formula	space group	theory	result
YCuSe2	P1	r²SCAN	electron mass (at 18° from the normal to the ab plane) 0.37 m_e; electron mass (at 5° from a) 0.71 m_e; electron mass (at 7° from the normal to the ac plane) 1.1 m_e
monoclinic Mn$_6$OF$_{11}$	C2	r2SCAN+U	field gradient Vzz (O) 12.3 ×10²¹ V/m²; field gradient's asymmetry (O) 0.42; quadrupole coupling size (O) 7.60 MHz; highest NQR line (O) 2.21 MHz
orthorhombic AlCu	P2$_1$2$_1$2$_1$	r²SCAN	interband ε2 (3 eV) 14; interband ε2 (5 eV) 6.3
V4Si2CN	P-3m1	r²SCAN	electrons per atom (filled shells, N 2p) 4.1; band centre from the Fermi level (filled shells, N 2p) -6.60 eV
AgAu14Sn	P4/mmm	r²SCAN	interband ε2 (0.5 eV) 115; interband ε2 (0.75 eV) 44; interband ε2 (1 eV) 21; interband ε2 (1.25 eV) 11; interband ε2 (1.5 eV) 8.0; interband ε2 (2 eV) 5.9
monoclinic Sr$_3$Ge$_2$Si$_2$	C2/m	r²SCAN	wavelength (dip in reflectance) 580 nm; reflectance (dip in reflectance) 38 %
triclinic C$_{15}$H$_{12}$CrN$_2$O$_2$S$_2$	P$\bar{1}$	r2SCAN+rVV10	nearest neighbours (H–C) 1.08 Å; nearest neighbours (C–O) 1.16 Å; nearest neighbours (N–C) 1.34 Å; nearest neighbours (C–C) 1.38 Å; nearest neighbours (N–S) 1.63 Å; nearest neighbours (Cr–C) 1.81 Å
CaBe2Ge2-type Co$_2$ThP$_2$	-	r²SCAN	electrons per atom (filled shells, Th 6d) 3.0; electrons per atom (filled shells, Th 5f) 0.7; band centre from the Fermi level (filled shells, Th 5f) -2.06 eV; electrons per atom (filled shells, Co 3d) 7.9; band centre from the Fermi level (filled shells, Co 3d) -2.04 eV; electrons per atom (filled shells, P 3p) 3.5
RbNdO2	R-3m	r²SCAN	electron mass (in the ab plane) 0.61 m_e; electron mass (along c) 0.62 m_e
tetragonal Bi$_2$RuZr$_4$	I4/mcm	r²SCAN	plasma frequency 1.96 eV; rms Fermi velocity 2.03 ×10⁵ m/s; resistivity times mean free path 31.7 ×10⁻¹⁶ Ω m²; lowest plasma frequency 1.32 eV; highest plasma frequency 2.84 eV; resistivity times mean free path along best axis 15.9 ×10⁻¹⁶ Ω m²
cubic TaBiBa$_2$O$_6$	-	r2SCAN shifted to the HSE06 gap + SOC	refractive index at long wavelengths 2.22; electronic permittivity 4.92; refractive index at 589 nm 2.31; Abbe number 15; onset of direct absorption at 1 per μm 3.03 eV; calculated onset above band gap 0.00 eV
orthorhombic Y$_5$SbSe$_4$	Immm	r2SCAN+rVV10	states at Fermi level with spin-orbit coupling 0.47 per eV per atom